compound	space group	case	functional	remark	result
Sb2Ga2S5Se	C2	-	vdW-DF-cx	-	harmonic average of the effective mass of holes over crystal directions 0.752 m0
C5H10N2O7P2	P-1	at 4 GPa	r2SCAN+D4	-	harmonic average of the effective mass of holes over crystal directions 3.033 m0
CdBi2S4 (cadmium bismuth sulfide)	R-3m	+1.5% [1-100] uniaxial strain	r2SCAN+rVV10	-	harmonic average of the effective mass of holes over crystal directions 1.401 m0; E(ε) − E(0) 1.271 meV per atom; stress along the uniaxial loading direction (positive for tension) 1.140 GPa
CO2	P4_2/mnm	at 2 gigapascals	DFT (LDA)	doubtful	harmonic average of the effective mass of holes over crystal directions 2.391 m0